Calculated properties

hydroxylated α-cristobalite SiO₂(101) surface with a single-silanol density of 4.9 OH/nm², etch step (*CH2)(*O)2SiF + H(g) → (*O)2SiF• + *CH3 (H• breaking the Si-C back bond, from the C side; CH2 in place of one of the site's O neighbours), surface area of 1.63 nm² per cell by r²SCAN+rVV10 → net Bader charge on the reacting Si atom at the saddle point 2.77 e, net Bader charge on the reacting C atom at the saddle point -1.06 e, net Bader charge on the reacting H atom at the saddle point -0.04 e
near-interfacial interstitial H in a stack of nitrided SiO₂ on the polar faces of 4H-SiC, 1.2 Å into the amorphous SiO2 from interface 2, the C face, (000-1), of 4H-SiC against nitrided SiO2, bonded to 1 N at charge +1, bonded to 1 C at charge -1, Fermi level at the VBM of 4H-SiC, against H2 molecules by HISS (remark: one site in one model; not checked against measurements) → defect formation energy in charge state +1 -1.94 eV
polar orthorhombic (Pca21) ZrO2 with Sc on 3.12% of the cation sites and V on 3.12% of the cation sites, stress-free, one quasi-random Zr30ScVO64 cell by r²SCAN+rVV10 → mass density ρ 5.910 g/cm^3, effective polar phonon wavenumber 292 cm⁻¹
non-crystalline In-Ga oxide of metal composition In:Ga = 3:1, O atom (neighbours Ga at 1.90 Å (which has 4 O), In at 2.13 Å (6 O), In at 2.13 Å (5 O), In at 2.49 Å (6 O)), undefected host, quenched structure no. 2, broadening width 1 eV, energies corrected to reproduce the experimental peak in ZnO by r²SCAN with half a core hole (remark: such values missed their lab check; a learned potential made the glass) → O K-edge onset energy (σ = 0.25 Mb) 532.07 eV, spectral centroid E_c of the oxygen K-edge absorption in the range 528 to 548 eV 538.38 eV, 1st peak energy in O K-XANES (of 2 peaks) 535.6 eV, energy of the 2nd of 2 peaks in the O K-edge XANES 537.6 eV
HfO2 (P42/nmc), P on Hf's site by DD-RSH-CAM (remark: this charge state isn't settled) → nearest-neighbour P–O distance, charge state +1 1.55 angstrom, P dopant offset from the lattice site at q = +1 0.00 angstrom, nearest-neighbour P–O distance, charge state -1 1.60 angstrom, P dopant offset from the lattice site at q = -1 0.72 angstrom, nearest-neighbour P–O distance, charge state -3 1.70 angstrom, P dopant offset from the lattice site at q = -3 1.05 angstrom
tetragonal (P42/nmc) Hf0.5Zr0.5O2 with uncompensated vacancies on 3.12% of the O sites, clamped to the polar phase's (111) plane at +2% biaxial strain, in its own lowest orientation, one quasi-random Hf16Zr16O62 cell by PBEsol (remark: the same calculation in r2SCAN+rVV10 missed its lab check; the tetragonal cell is distorted, and is tetragonal only on average; the atoms moved further after the cell was relaxed, which leaves some stress) → mean static relative permittivity at constant strain 31.8, strain-clamped static relative permittivity normal to the film, c axis at about 55° to the normal 30.0, minimum principal value of the static relative permittivity tensor at fixed strain 20.2, middle eigenvalue of the static dielectric tensor at fixed strain 36.2, maximum principal static dielectric constant, strain-clamped 38.9
bridged organosilica glass (SiCOH) with 25% CH₂ and 75% O bridges (simulated as Si₃₂C₁₆O₄₈H₃₂), reaction Si-C + H2O → Si-OH + H-C of one molecule with one Si-C bond, scission of one 1.86 Å bond chosen for its low-lying transition state, with 3 O and 1 C around the attacked silicon and 2 H and 2 Si around the leaving carbon, whose other bonds lie 110°, 110° and 112° from it by r²SCAN on r²SCAN+rVV10 geometries (remark: the same calculation in r2SCAN+rVV10 missed its lab check on reaction energies; the glass is a bond-switching model) → net reaction energy E_rxn (reference: molecule in vacuum and empty glass matrix, negative values favorable) -0.74 eV
amorphous Si3N4 with 4.3 NH2 and 4.3 NH per nm², aniline adsorbed, 1.16 nm² cell by transition-state theory on rev-vdW-DF2//r²SCAN+rVV10 (remark: not checked against measurements; one patch of a glass that a learned potential made; the reference surface relaxed to a lower form; the slab has a lower form) → Arrhenius E_des for intact molecular desorption at 250 °C 0.71 eV, log10 k_des (k_des in s⁻¹) for desorption of the intact molecule at 150 °C 8.7, log10 k_des (k_des in s⁻¹) for desorption of the intact molecule at 250 °C 10.3, log10 k_des (k_des in s⁻¹) for desorption of the intact molecule at 350 °C 11.4, log10 k_des (k_des in s⁻¹) for desorption of the intact molecule at 450 °C 12.1
chlorinated α-Al₂O₃(0001) (terminal Cl: 5.1 nm⁻², bridging OH: 5.1 nm⁻²), etch step *AlCl + HCl(g) → *AlCl-Cl + H (on 1 Cl) (HCl splitting its H-Cl bond), simulation cell of 1.37 nm² by r²SCAN+rVV10 (remark: not checked against measurements; other bonds change too; the product isn't quite the equation's) → product energy minus the sum of the isolated reactant energies -0.20 eV
non-crystalline In-Ga oxide of metal composition In:Ga = 1:1, Ga atom (bonded to 4 O; 3.98 Å from the defect) at interstitial H (charge -1; as H on metal; nearest metals Ga at 1.6 Å, In at 1.9 Å, Ga at 2.7 Å, In at 2.9 Å and Ga at 3.0 Å) by LAK on r²SCAN geometries (remark: such values missed their lab check; a learned potential made the glass; usually not the lowest form at this charge) → ⁷¹Ga QCC (C_Q) 14.2 MHz
hydrolytic Zr–N bond cleavage with H₃O⁺ in acidic aqueous solution (oxidised zirconium nitride surface modelled as a Zr(OH)₃-NH₂ cluster), hydrolysis reaction, 3 additional explicit waters, etchant concentration 1 mol/L by PBE0-D3(BJ)/SMD//B3LYP-D4 (remark: this method missed its lab check; includes the metal's uptake of water; the metal may hold too few waters) → complexation free energy at 25 °C (reactant complex minus separated reactants) -109.4 kJ/mol, activation free energy ΔG‡ for breaking the Zr-N bond at 25 °C (referenced to infinitely separated reactants) -60.3 kJ/mol, G(product complex) − G(separated reactants) at 25 °C -105.1 kJ/mol
gaseous Ti(NHMe)4, name: tetrakis(methylamido)titanium by r²SCAN-D4//ωB97X-D3(BJ) (remark: not checked against measurements) → first vertical ionization energy 7.35 eV, adiabatic IP 6.88 eV, electron affinity (adiabatic) 0.01 eV, vertical electron detachment energy of the anion 0.45 eV
P + Mn system (two neutral atoms in free space), lowest state found, referenced to the free atoms by scalar-relativistic ωB97M-V (remark: not checked against measurements) → E_int at R = 1.8 Å 0.083 eV, E_int at R = 2 Å -0.897 eV
Fe_In-H complex near the amorphous Al₂O₃/bixbyite In₂O₃(001) interface, 3.7 Å past interface 1 into the bixbyite In₂O₃ by r2SCAN (remark: one site in one model; not checked against measurements) → E_b(H) at constant q = +1 (vs. free H atom, E_b > 0 means bound) 3.90 eV, E_b(H) at constant q = 0 (vs. free H atom, E_b > 0 means bound) 2.12 eV, BE w.r.t. free H atom (E_F at bixbyite In₂O₃ VB edge, positive = bound) 3.90 eV, E_bind(H) (isolated-atom reference, exothermic positive, E_F at midgap of bixbyite In₂O₃) 3.55 eV, BE w.r.t. free H atom (positive = bound, E_F at bixbyite In₂O₃ CB edge) 2.72 eV
InGaZnO₄ in the amorphous state, Zn atom (bonded to 4 O; to 5 O without the defect; 3.93 Å from the defect) at an O vacancy (charge +2; the missing O was bonded to 2 In and 1 Zn; nearest metals In at 2.0 Å, In at 2.1 Å, Zn at 2.8 Å, Zn at 3.5 Å and Ga at 3.6 Å) by r2SCAN (remark: not checked against measurements; a learned potential made the glass; includes a lasting rearrangement of the glass; without the cell's charged background, about 0.2 eV higher per unit of positive charge; with the core hole its sign may differ) → ΔE_B(Zn 1s, initial state) with respect to the pristine-film Zn average 0.19 eV, Zn 1s binding energy shift without final-state effects, relative to the same atom in the absence of the defect 0.48 eV
diamond (carbon), defect pair of a monovacancy and B on a lattice site (v_{C}–B_{C}), charge state +1 by r2SCAN (remark: such values missed their lab check) → ΔE_B(C 1s) relative to the perfect crystal (initial state, mean of 3 atoms 1.9 Å from the defect centre) -0.39 eV, average initial-state C 1s core-level shift (CLS, binding-energy scale) from pristine bulk for 2 atoms in the shell 2.1 Å from the defect center, lower in value of the shell's 2 environments 1.33 eV, initial-state C 1s core-level binding energy shift relative to the pristine crystal for an atom 2.1 Å from the defect center (higher value of 2 inequivalent site types at that distance) 1.52 eV, ΔE_B(C 1s) relative to the perfect crystal (initial state, mean of 4 atoms 2.6 Å from the defect centre) 0.86 eV, ΔE_B(C 1s) relative to the perfect crystal (initial state, mean of 3 atoms 3.1 Å from the defect centre) 0.52 eV, ΔE_B(C 1s) relative to the perfect crystal (initial state, mean of 3 atoms 3.2 Å from the defect centre) 0.92 eV
Al₃Ir (P6₃/mmc) by r²SCAN+SOC + Boltzmann transport (remark: the same calculation in r2SCAN missed its lab check; the lattice has imaginary phonons at 295 K in one or more functionals) → electron mean free path λ along a at 295 K, from the ρλ product and the phonon-limited resistivity 12.4 nm, electron mean free path λ along c at 295 K, from the ρλ product and the phonon-limited resistivity 5.77 nm, current-weighted average electronic mean free path in the a direction at 295 K 19.1 nm, current-weighted electron mean free path along the c axis at 295 K 12.5 nm
homoepitaxial Rh adatom on fcc Rh(100), unreconstructed surface by r2SCAN (remark: this method missed its lab check; may include the magnetism of the slab's underside; uses lower magnetic states in which it wasn't relaxed) → migration barrier 0.92 eV, activation energy of diffusion, formation plus migration 1.65 eV
amorphous SiOCN (hydrogen content 11 at.%, cell composition Si₄₀O₄₀N₁₈C₁₀H₁₄), reaction Si-O + HF → Si-F + H-O of one molecule with one Si-O bond, at a representative 1.66 Å Si–O bond, attacked Si coordinated by 2 O, 1 N and 1 C, leaving O by 2 Si, Si–O–Si angle 120° by r²SCAN+rVV10 (remark: this method missed its lab check on reaction energies; the glass is a bond-switching model; the attacked bond doesn't fully break) → reaction free energy (25 °C, 1 bar of each gas) 0.87 eV, reaction free energy (400 °C, 1 bar of each gas) 1.44 eV, reaction free energy (900 °C, 1 bar of each gas) 2.18 eV
copper (Cu) (Fm3̄m), P interstitial migration, at the energy maximum along the 3D migration pathway, P 6-fold coordinated by Cu, host Cu pushed off regular sites by r2SCAN → energy ħω of the lower of the two P modes transverse to the diffusion path (frozen lattice) 35 meV, higher P vibrational frequency ħω normal to the jump path in a rigid host lattice 66 meV
CO adsorbed on Mo(110) precovered with 7.1 CO per nm², 1.12 nm² cell by optB88-vdW//rev-vdW-DF2 (remark: the same calculation in rev-vdW-DF2 missed its lab check on clean surfaces) → surface binding energy of the adsorbate, E_b (negative if bound) -1.65 eV, E_ads − E_ads(clean surface), positive if weaker 0.26 eV
gaseous Ru(acac)2(cod), acac: acetylacetonato, cod: 1,5-cyclooctadiene by PBE0-D3(BJ) → molecular dipole moment 0.87 D, ε_HOMO -5.57 eV, calculated HOMO–LUMO gap 4.71 eV, E_ZPVE 1081.6 kJ/mol, entropy at 298 K and standard pressure 667 J/(mol K), strongest IR band position (harmonic) 1651 cm⁻¹
H-terminated Si(110) (one H per surface Si atom), etch step (*Si)(*SiH)2SiH + H2O(g) + H2O(g) → (*Si)(*SiH)2Si(OH) + H2(g) + H2O(g) (H2O replacing H, with a second H2O as the proton's relay), simulation cell of 1.25 nm² by r²SCAN+rVV10 → r(Si–O) (newly formed bond, product) 1.66 angstrom
a free-standing (011) film of 7 cation layers cut from antipolar orthorhombic (Pbca) ZrO2, indexed on a 10.1 × 5.3 × 5.1 Å cell, bare by one-shot HSE06 on r²SCAN+rVV10 orbitals and geometries (remark: not checked against measurements; the k-mesh can miss a band edge) → average ionization potential of the two surfaces 7.42 eV, electron affinity E_vac − E_C (avg. of both sides) 2.05 eV, calculated electronic band gap (counting any surface states) 5.4 eV